When Pd4Cu5Sn3 [P3m1] is calculated with DFT-PBE, the formation energy per atom is -0.23 eV atom⁻¹.

When PtPdSi2 [Cc] is calculated with DFT-PBE, the formation energy per atom is -0.61 eV atom⁻¹.

When MoPdGe [P4/nmm] is calculated with DFT-PBEsol, the formation energy per atom is -0.14 eV atom⁻¹.

When Ta2W3Re [Cmm2] is calculated with DFT-PBEsol, the formation energy per atom is -0.04 eV atom⁻¹.

When Cd3Sn5O8 [P4mm] is calculated with r2SCAN+D3(BJ), the formation energy per atom is -1.11 eV atom⁻¹.

When CdZnIn4O8 [F-43m] is calculated with DFT-PBEsol, the formation energy per atom is -1.55 eV atom⁻¹.

When HfGe2SiO8 [C2] is calculated with RPBE (remark: doubtful: it includes the strain energy of another functional's geometry), the formation energy per atom is -2.10 eV atom⁻¹.

When Nb5Se4 [I4/m] is calculated with PET-OMat-S (machine-learned potential), the formation energy per atom is -0.66 eV atom⁻¹.